Q: What does r2SCAN+rVV10 give for a surface Co atom (bonded to 9 Co, and to Mo of the adsorbate; 0.1 Å below the adsorbate-free surface's top heavy atom) beside intact adsorbed MoO2Cl2 on bare Co(0001) surface (at a coverage of 1.19/nm²) (remark: partly dissociated, with a bond stretched by over 18%; at best metastable, as a reacted form is lower)?
A: The d_min(Co–Co) is 2.34 Å, the longest Co–Co bond length is 2.59 Å and the Co–Mo bond length to the adsorbate is 2.36 Å.